Calculated properties

At the r²SCAN level, YPdIn₅ (P4/mmm, tetragonal) shows a crystal elongation from the Wulff construction of 1, an equilibrium morphology flatness of 1.002, an average surface energy of the equilibrium crystal shape of 0.72 J/m^2, an E_form (5 nm NP) of -0.375 eV atom⁻¹ and a sphericity (Wulff construction) of 0.93.

At the r²SCAN level, dihafnium silicide (I4/mcm, tetragonal) shows a crystal elongation from the Wulff construction of 1, an equilibrium morphology flatness of 1.043, an average surface energy of the equilibrium crystal shape of 2.30 J/m^2, an E_form (5 nm NP) of -0.455 eV atom⁻¹ and a sphericity (Wulff construction) of 0.96.

At the r²SCAN+U level, clinopyroxene CaMnGe₂O₆ shows a crystal elongation from the Wulff construction of 1.21, an equilibrium morphology flatness of 1.212, a surface area fraction of the dominant form on the equilibrium crystal shape of 54 %, an average surface energy of the equilibrium crystal shape of 0.85 J/m^2, an E_form (5 nm NP) of -2.233 eV atom⁻¹ and a sphericity (Wulff construction) of 0.87.

At the r²SCAN level, Zr₆O (P3̄1m, trigonal) shows a crystal elongation from the Wulff construction of 1, an equilibrium morphology flatness of 1.02, a surface area fraction of the dominant form on the equilibrium crystal shape of 30 %, an average surface energy of the equilibrium crystal shape of 1.793 J/m^2, an E_form (5 nm NP) of -0.572 eV atom⁻¹ and a sphericity (Wulff construction) of 0.96.